crystal & method & core-level Si 2p3/2 binding energy (interior line, about 4 Å deep, from the vacuum level, calibrated to one measured line) [eV] \\
\hline
bare Si(100), with buckled dimers (p(2×2)) & PBEsol ΔSCF on r²SCAN+rVV10 geometries & 104.34 \\